Relaxed structures from a DFT study of the ligand transfer F* + B(CH3)3 → CH3* + BF(CH3)2, which hands CH3 to a top Zn atom (originally bonded to 4 F and 1 O) on fluorinated wurtzite ZnO(10-10), with 11.9 F per nm²

They can include metastable forms and reference structures, such as a clean host or a free molecule. Learned potentials proposed many of the starting structures, and made any amorphous part.

A slab (BC3F32H9O48Zn64), relaxed in r2SCAN+rVV10 with the first 72 atoms held:
157
Lattice="12.232 0 0 -5.4269 10.9622 0 0 0 30" pbc="T T F"
F 7.604 2.604 6
F 3.189 5.344 6
F -1.225 8.085 6
F 6.592 10.825 6
F 5.708 0.108 6.566
F 1.293 2.848 6.566
F 9.11 5.589 6.566
F 4.696 8.329 6.566
Zn 0.763 1.065 7.164
Zn 8.58 3.806 7.164
Zn 4.166 6.546 7.164
Zn -0.249 9.287 7.164
Zn 6.806 1.475 7.353
Zn 2.391 4.216 7.353
Zn -2.023 6.957 7.353
Zn 5.794 9.697 7.353
O 2.419 0.333 7.753
O 10.237 3.073 7.753
O 5.822 5.814 7.753
O 1.407 8.554 7.753
F 8.484 0.379 7.923
F 4.069 3.119 7.923
F -0.345 5.86 7.923
F 7.472 8.6 7.923
O 11.643 0.29 8.563
Zn 10.093 1.431 8.645
O 7.228 3.031 8.563
Zn 5.678 4.171 8.645
O 2.813 5.771 8.563
Zn 1.264 6.912 8.645
O -1.601 8.512 8.563
Zn -3.151 9.652 8.645
Zn 3.641 1.34 8.679
Zn -0.774 4.081 8.679
Zn 7.043 6.822 8.679
Zn 2.629 9.562 8.679
F 5.519 0.695 8.988
F 1.105 3.436 8.988
F 8.922 6.176 8.988
F 4.507 8.917 8.988
Zn 12.2 0.006 10.413
Zn 7.785 2.747 10.413
Zn 3.371 5.487 10.413
Zn -1.044 8.228 10.413
O 9.46 1.704 10.505
O 5.045 4.444 10.505
O 0.63 7.185 10.505
O -3.784 9.925 10.505
O 3.331 1.725 10.573
O -1.083 4.466 10.573
O 6.734 7.206 10.573
O 2.319 9.947 10.573
Zn 6.114 0.017 10.766
Zn 1.699 2.757 10.766
Zn -2.716 5.498 10.766
Zn 5.102 8.238 10.766
Zn 9.171 0.023 11.44
Zn 10.832 2.724 11.447
Zn 4.756 2.763 11.44
Zn 0.342 5.504 11.44
Zn 6.417 5.465 11.447
Zn -4.073 8.244 11.44
Zn 2.002 8.205 11.447
Zn -2.412 10.946 11.447
O 0.27 1.677 11.48
O 6.446 1.766 11.519
O 8.087 4.417 11.48
O 2.031 4.507 11.519
O -2.384 7.247 11.519
O 3.673 7.158 11.48
O -0.742 9.898 11.48
O 5.433 9.988 11.519
O 2.484 0.297 13.346
O 8.663 0.396 13.305
Zn 0.791 1.315 13.341
O 10.296 3.032 13.338
O 4.259 3.131 13.317
Zn 8.613 4.064 13.348
O 5.891 5.774 13.345
O -0.155 5.873 13.303
Zn 4.208 6.81 13.345
O 1.471 8.518 13.341
O 7.643 8.605 13.313
Zn -0.211 9.555 13.349
Zn 6.979 1.408 13.379
Zn 2.575 4.149 13.375
Zn -1.834 6.886 13.37
Zn 5.969 9.631 13.377
Zn -0.499 4.121 14.038
Zn 3.908 1.385 14.068
Zn 7.328 6.853 14.061
Zn 2.892 9.61 14.053
O 5.542 0.345 14.226
O 1.132 3.07 14.181
O 8.964 5.817 14.209
O 4.529 8.569 14.211
O 11.675 0.331 14.344
O 7.26 3.074 14.342
O 2.878 5.804 14.342
O -1.577 8.561 14.315
Zn 9.996 1.371 14.423
Zn 5.588 4.114 14.428
Zn 1.194 6.834 14.416
Zn -3.249 9.589 14.411
F 3.298 2.115 15.839
F -1.066 4.744 15.823
F 2.323 10.338 15.821
F 6.677 7.457 15.852
Zn 1.372 2.715 16.081
Zn 9.33 5.416 16.095
Zn 4.796 8.19 16.101
Zn 0.432 10.933 16.129
Zn 0.075 0.055 16.199
Zn 7.896 2.784 16.192
Zn 3.475 5.51 16.218
O 0.619 7.14 16.241
Zn -0.92 8.266 16.15
O 9.455 1.656 16.277
O 5.076 4.414 16.312
O -3.809 9.86 16.265
F 1.772 4.526 16.729
F 6.25 1.769 16.887
F -2.537 7.211 16.863
F 5.279 9.94 16.892
O 0.23 1.697 17.088
O 8.097 4.441 17.051
O 3.61 7.177 17.066
O -0.762 9.895 17.058
Zn 4.536 2.847 17.447
Zn 8.033 8.304 17.445
Zn 9.035 0.081 17.474
Zn 6.452 5.246 17.533
Zn 0.309 5.67 17.602
Zn -2.427 10.598 17.646
Zn 10.805 2.459 17.654
Zn 1.932 7.784 17.731
F 2.525 9.638 18.223
F 3.611 1.362 18.254
F -0.852 4.237 18.254
F 6.984 6.947 18.287
F 3.482 4.137 18.721
F 9.852 1.216 18.818
F -3.367 9.385 18.825
F 5.754 3.923 18.938
H 4.615 6.532 19.258
C 0.95 6.715 19.314
H -0.078 6.731 19.69
B 4.476 4.351 19.814
H 1.5 5.905 19.797
H 1.364 7.64 19.752
C 4.622 5.887 20.144
H 4.31 2.244 20.553
H 5.54 6.093 20.7
H 3.795 6.217 20.78
C 4.322 3.265 20.943
H 3.383 3.413 21.485
H 5.129 3.338 21.675

A slab (BC3F32H9O48Zn64), relaxed in r2SCAN+rVV10 with the first 72 atoms held:
157
Lattice="12.232 0 0 -5.4269 10.9622 0 0 0 30" pbc="T T F"
F 7.604 2.604 6
F 3.189 5.344 6
F -1.225 8.085 6
F 6.592 10.825 6
F 5.708 0.108 6.566
F 1.293 2.848 6.566
F 9.11 5.589 6.566
F 4.696 8.329 6.566
Zn 0.763 1.065 7.164
Zn 8.58 3.806 7.164
Zn 4.166 6.546 7.164
Zn -0.249 9.287 7.164
Zn 6.806 1.475 7.353
Zn 2.391 4.216 7.353
Zn -2.023 6.957 7.353
Zn 5.794 9.697 7.353
O 2.419 0.333 7.753
O 10.237 3.073 7.753
O 5.822 5.814 7.753
O 1.407 8.554 7.753
F 8.484 0.379 7.923
F 4.069 3.119 7.923
F -0.345 5.86 7.923
F 7.472 8.6 7.923
O 11.643 0.29 8.563
Zn 10.093 1.431 8.645
O 7.228 3.031 8.563
Zn 5.678 4.171 8.645
O 2.813 5.771 8.563
Zn 1.264 6.912 8.645
O -1.601 8.512 8.563
Zn -3.151 9.652 8.645
Zn 3.641 1.34 8.679
Zn -0.774 4.081 8.679
Zn 7.043 6.822 8.679
Zn 2.629 9.562 8.679
F 5.519 0.695 8.988
F 1.105 3.436 8.988
F 8.922 6.176 8.988
F 4.507 8.917 8.988
Zn 12.2 0.006 10.413
Zn 7.785 2.747 10.413
Zn 3.371 5.487 10.413
Zn -1.044 8.228 10.413
O 9.46 1.704 10.505
O 5.045 4.444 10.505
O 0.63 7.185 10.505
O -3.784 9.925 10.505
O 3.331 1.725 10.573
O -1.083 4.466 10.573
O 6.734 7.206 10.573
O 2.319 9.947 10.573
Zn 6.114 0.017 10.766
Zn 1.699 2.757 10.766
Zn -2.716 5.498 10.766
Zn 5.102 8.238 10.766
Zn 9.171 0.023 11.44
Zn 10.832 2.724 11.447
Zn 4.756 2.763 11.44
Zn 0.342 5.504 11.44
Zn 6.417 5.465 11.447
Zn -4.073 8.244 11.44
Zn 2.002 8.205 11.447
Zn -2.412 10.946 11.447
O 0.27 1.677 11.48
O 6.446 1.766 11.519
O 8.087 4.417 11.48
O 2.031 4.507 11.519
O -2.384 7.247 11.519
O 3.673 7.158 11.48
O -0.742 9.898 11.48
O 5.433 9.988 11.519
O 2.479 0.304 13.342
O 8.64 0.361 13.302
O 10.28 3.008 13.322
O 4.245 3.135 13.309
Zn 8.612 4.061 13.349
O 5.905 5.775 13.346
Zn 4.216 6.795 13.336
O 1.452 8.496 13.332
O 7.679 8.626 13.309
Zn -0.214 9.558 13.35
Zn 0.804 1.352 13.356
Zn 6.979 1.411 13.377
Zn 2.56 4.148 13.381
O -0.178 5.832 13.355
Zn -1.821 6.916 13.368
Zn 6.009 9.657 13.367
Zn 7.356 6.855 14.012
Zn 2.912 9.557 14.018
Zn 3.901 1.392 14.07
Zn -0.548 4.092 14.103
O 5.541 0.349 14.211
O 1.122 3.101 14.237
O 8.994 5.819 14.191
O 4.572 8.562 14.16
O 11.677 0.36 14.341
O 7.265 3.069 14.336
O 2.853 5.822 14.319
Zn 9.972 1.349 14.386
Zn 5.59 4.105 14.426
Zn 1.175 6.837 14.433
O -1.557 8.566 14.355
Zn -3.236 9.61 14.447
F 3.269 2.032 15.847
F 6.833 7.549 15.803
F 2.262 10.138 15.806
F -1.409 4.219 15.934
Zn 4.959 8.181 16.03
Zn 9.232 5.5 16.096
Zn 0.422 10.934 16.099
Zn 0.094 0.146 16.207
O 9.343 1.587 16.236
Zn 1.43 2.811 16.158
Zn 7.847 2.83 16.228
Zn 3.487 5.558 16.176
Zn -0.893 8.294 16.207
O 5.012 4.386 16.26
O 0.683 7.184 16.291
O -3.806 9.947 16.287
F -2.555 7.263 16.842
F 5.304 9.971 16.802
F 6.241 1.751 16.864
F 1.954 4.52 16.933
O 7.951 4.533 16.983
O 3.756 7.215 17.009
O 0.139 1.827 17.055
O -0.784 9.951 17.069
Zn 9.022 0.039 17.356
Zn 10.696 2.605 17.373
Zn 4.582 2.863 17.483
Zn 8.017 8.361 17.474
Zn 2.141 8.03 17.568
Zn 6.325 5.233 17.659
Zn 0.282 5.881 17.717
Zn -2.426 10.681 17.674
F 6.883 7.015 18.248
F 3.488 1.506 18.285
F 2.487 9.78 18.265
H -1.919 4.764 18.589
F 9.317 2.747 18.758
F 5.396 3.999 18.827
C -0.85 4.777 18.806
F -3.367 9.441 18.831
H -0.452 3.755 18.889
F 1.332 7.012 18.935
F 10.028 0.588 18.986
H 7.244 1.096 19.195
B 9.336 1.652 19.838
H -0.756 5.178 19.819
C 7.828 1.264 20.109
H 7.325 2.072 20.647
H 7.741 0.358 20.711
H -0.886 2.188 20.674
C 10.312 2.06 21.007
H 9.995 2.993 21.478
H 10.321 1.294 21.786

A slab (CF31H3O48Zn64), relaxed in r2SCAN+rVV10 with the first 72 atoms held:
147
Lattice="12.232 0 0 -5.4269 10.9622 0 0 0 30" pbc="T T F"
F 7.604 2.604 6
F 3.189 5.344 6
F -1.225 8.085 6
F 6.592 10.825 6
F 5.708 0.108 6.566
F 1.293 2.848 6.566
F 9.11 5.589 6.566
F 4.696 8.329 6.566
Zn 0.763 1.065 7.164
Zn 8.58 3.806 7.164
Zn 4.166 6.546 7.164
Zn -0.249 9.287 7.164
Zn 6.806 1.475 7.353
Zn 2.391 4.216 7.353
Zn -2.023 6.957 7.353
Zn 5.794 9.697 7.353
O 2.419 0.333 7.753
O 10.237 3.073 7.753
O 5.822 5.814 7.753
O 1.407 8.554 7.753
F 8.484 0.379 7.923
F 4.069 3.119 7.923
F -0.345 5.86 7.923
F 7.472 8.6 7.923
O 11.643 0.29 8.563
Zn 10.093 1.431 8.645
O 7.228 3.031 8.563
Zn 5.678 4.171 8.645
O 2.813 5.771 8.563
Zn 1.264 6.912 8.645
O -1.601 8.512 8.563
Zn -3.151 9.652 8.645
Zn 3.641 1.34 8.679
Zn -0.774 4.081 8.679
Zn 7.043 6.822 8.679
Zn 2.629 9.562 8.679
F 5.519 0.695 8.988
F 1.105 3.436 8.988
F 8.922 6.176 8.988
F 4.507 8.917 8.988
Zn 12.2 0.006 10.413
Zn 7.785 2.747 10.413
Zn 3.371 5.487 10.413
Zn -1.044 8.228 10.413
O 9.46 1.704 10.505
O 5.045 4.444 10.505
O 0.63 7.185 10.505
O -3.784 9.925 10.505
O 3.331 1.725 10.573
O -1.083 4.466 10.573
O 6.734 7.206 10.573
O 2.319 9.947 10.573
Zn 6.114 0.017 10.766
Zn 1.699 2.757 10.766
Zn -2.716 5.498 10.766
Zn 5.102 8.238 10.766
Zn 9.171 0.023 11.44
Zn 10.832 2.724 11.447
Zn 4.756 2.763 11.44
Zn 0.342 5.504 11.44
Zn 6.417 5.465 11.447
Zn -4.073 8.244 11.44
Zn 2.002 8.205 11.447
Zn -2.412 10.946 11.447
O 0.27 1.677 11.48
O 6.446 1.766 11.519
O 8.087 4.417 11.48
O 2.031 4.507 11.519
O -2.384 7.247 11.519
O 3.673 7.158 11.48
O -0.742 9.898 11.48
O 5.433 9.988 11.519
O 2.48 0.297 13.344
O 8.667 0.393 13.305
Zn 0.795 1.33 13.349
O 10.303 3.037 13.341
O 4.252 3.125 13.308
Zn 8.62 4.07 13.347
O 5.889 5.778 13.34
O -0.165 5.872 13.302
Zn 4.206 6.812 13.345
O 1.469 8.521 13.338
O 7.645 8.605 13.311
Zn -0.218 9.549 13.348
Zn 6.984 1.406 13.376
Zn 2.575 4.145 13.373
Zn -1.843 6.889 13.376
Zn 5.969 9.629 13.379
Zn 2.898 9.606 14.049
Zn 3.913 1.377 14.06
Zn -0.502 4.126 14.059
Zn 7.323 6.855 14.068
O 5.549 0.338 14.217
O 1.136 3.084 14.213
O 8.959 5.818 14.222
O 4.531 8.563 14.222
O 11.677 0.333 14.338
O 7.271 3.07 14.335
O 2.854 5.813 14.329
O -1.575 8.559 14.332
Zn 9.999 1.371 14.42
Zn 5.595 4.105 14.406
Zn 1.174 6.846 14.411
Zn -3.253 9.59 14.417
F 3.319 2.064 15.836
F -1.073 4.774 15.84
F 6.696 7.508 15.843
F 2.325 10.316 15.821
Zn 1.424 2.721 16.108
Zn 9.3 5.429 16.117
Zn 4.807 8.18 16.118
Zn 0.436 10.911 16.113
Zn 0.075 0.059 16.193
Zn 7.908 2.797 16.188
Zn 3.503 5.522 16.168
O 0.618 7.14 16.246
Zn -0.931 8.275 16.179
O 9.461 1.66 16.274
O 5.051 4.387 16.256
O -3.81 9.867 16.269
F 6.294 1.731 16.884
F 1.897 4.474 16.911
F -2.545 7.219 16.888
F 5.278 9.945 16.888
O 0.245 1.701 17.079
O 8.069 4.445 17.07
O 3.63 7.153 17.089
O -0.786 9.924 17.065
Zn 9.034 0.085 17.47
Zn 4.623 2.826 17.455
Zn 8.012 8.308 17.462
Zn 10.819 2.452 17.649
Zn 6.401 5.168 17.636
Zn 0.324 5.663 17.598
Zn -2.447 10.65 17.645
Zn 1.948 7.778 17.726
F 2.537 9.63 18.221
F 3.53 1.462 18.262
F -0.819 4.222 18.26
F 6.934 6.942 18.272
F 9.859 1.216 18.813
F 5.423 3.961 18.812
F -3.389 9.424 18.821
C 0.936 6.738 19.312
H -0.104 6.758 19.657
H 1.327 7.676 19.744
H 1.469 5.945 19.839
